r²SCAN on HSE06 geometries predicts that interstitial Ni in wurtzite GaN in P63mc (charge +1, spin 1/2, about Cs symmetry, nucleus: Ga with 4 N at 1.89 to 2.05 Å and 1 Ni at 2.42 Å, 2.42 Å from the atom with the most spin) (remark: the isotropic part lacks core polarization; in a test radical the isotropic part was over 25% off the all-electron value) has an isotropic ⁶⁹Ga hyperfine coupling a of -18.4 MHz and an axial ⁶⁹Ga hyperfine coupling b (A∥ = a + 2b) of -0.69 MHz.
DD-PBE0 on HSE06 geometries predicts that an As monovacancy in zincblende gallium(III) arsenide (charge +2, spin 1/2, about C3v symmetry, nucleus: Ga with 4 As at 2.45 to 2.46 Å, 7.83 Å from the atom with the most spin, mean of 6 alike) (remark: this charge is never the stable one; rough, as it's sensitive to the k-mesh; the isotropic part lacks core polarization) has an isotropic ⁶⁹Ga hyperfine coupling a of 13.7 MHz and an axial ⁶⁹Ga hyperfine coupling b (A∥ = a + 2b) of 0.44 MHz.
HSE06 gives a native Ga interstitial in InGaZnO$_4$ (indium gallium zinc oxide) in P2/m, #10 (Ga and Zn ordered in rows, charge +2, spin 1/2, about Cs symmetry, nucleus: Ga with 4 O at 1.86 to 1.93 Å and 1 In at 2.47 Å, part of the defect, 2.47 Å from the atom with the most spin) (remark: this charge is never the stable one; the isotropic part lacks core polarization) an isotropic ⁶⁹Ga hyperfine coupling a of 1018 MHz and an axial ⁶⁹Ga hyperfine coupling b (A∥ = a + 2b) of 41.7 MHz.
PBEsol on HSE06 geometries gives Cr on Ga's site in beta-Ga2O3 in C2/m (charge +2, spin 1/2, on the Ga site with 4 O at a mean 1.84 Å, about Cs symmetry, nucleus: Ga with 6 O at 1.90 to 2.14 Å, 3.33 Å from the atom with the most spin) (remark: the isotropic part lacks core polarization) an isotropic ⁶⁹Ga hyperfine coupling a of 18.0 MHz and an axial ⁶⁹Ga hyperfine coupling b (A∥ = a + 2b) of 1.24 MHz.